DFT results

La$_{2}$AgAuSn$_{4}$ (Amm2) by PBEsol → formation energy -0.57 eV/atom